Simulation summary

glassy silicon germanium niobium oxide (Ge/(Si+Ge+Nb) = 0.26, Nb/(Si+Ge+Nb) = 0.11) | r2SCAN+rVV10 (remark: a learned potential made the glass) | constant-volume specific heat (harmonic approximation, 500 K) 0.773 J/g·K | constant-volume specific heat (harmonic approximation, 600 K) 0.818 J/g·K
glassy Se-Te-Sb (47 at.% Te and 5 at.% Sb, balance Se) | r2SCAN+rVV10 (remark: a learned potential made the glass) | constant-volume specific heat (harmonic approximation, 100 K) 0.193 J/g·K | constant-volume specific heat (harmonic approximation, 150 K) 0.215 J/g·K | constant-volume specific heat (harmonic approximation, 200 K) 0.225 J/g·K | constant-volume specific heat (harmonic approximation, 250 K) 0.230 J/g·K | constant-volume specific heat (harmonic approximation, 300 K) 0.233 J/g·K | constant-volume specific heat (harmonic approximation, 400 K) 0.236 J/g·K
glassy titanium hafnium niobium silicon oxide (Hf/(Ti+Hf+Nb+Si) = 0.14, Nb/(Ti+Hf+Nb+Si) = 0.13, Si/(Ti+Hf+Nb+Si) = 0.09) | r2SCAN+rVV10 (remark: a learned potential made the glass) | constant-volume specific heat (harmonic approximation, 500 K) 0.645 J/g·K | constant-volume specific heat (harmonic approximation, 600 K) 0.671 J/g·K
melt-quenched amorphous Co-B-Zr (13 at.% B and 11 at.% Zr, balance Co) | r²SCAN (remark: a learned potential made the glass) | constant-volume specific heat (harmonic approximation, 100 K) 0.225 J/g·K | constant-volume specific heat (harmonic approximation, 150 K) 0.305 J/g·K | constant-volume specific heat (harmonic approximation, 200 K) 0.350 J/g·K | constant-volume specific heat (harmonic approximation, 250 K) 0.377 J/g·K | constant-volume specific heat (harmonic approximation, 300 K) 0.395 J/g·K | constant-volume specific heat (harmonic approximation, 400 K) 0.414 J/g·K